Calculated properties

r²SCAN+rVV10, harmonic gives orthorhombic tellurium hexafluoride a minimum phonon frequency at wave vectors that double the primitive cell (r2SCAN with dispersion correction, imaginary frequencies given as negative) of 22.9 cm-1, a maximum Γ-point phonon frequency ω_max (r²SCAN, no non-analytic term correction) of 749 cm-1, a lowest Γ-point optical phonon frequency (r2SCAN, negative if imaginary) of 36 cm-1, an average phonon frequency (r2SCAN) of 333 cm-1, a vibrational zero-point energy at the r²SCAN level of 61.9 meV atom⁻¹ and an upper-to-lower edge frequency ratio of the lowest phonon band gap from dispersion-corrected r2SCAN (1 if no gap) of 1.97.
r²SCAN+rVV10, harmonic predicts that CsIOF4 in Pnma has a minimum phonon frequency at wave vectors that double the primitive cell (r2SCAN with dispersion correction, imaginary frequencies given as negative) of 11.9 cm-1, a maximum Γ-point phonon frequency ω_max (r²SCAN, no non-analytic term correction) of 890 cm-1, a lowest Γ-point optical phonon frequency (r2SCAN, negative if imaginary) of 19 cm-1, an average phonon frequency (r2SCAN) of 244 cm-1, a vibrational zero-point energy at the r²SCAN level of 45.4 meV atom⁻¹ and an upper-to-lower edge frequency ratio of the lowest phonon band gap from dispersion-corrected r2SCAN (1 if no gap) of 1.12.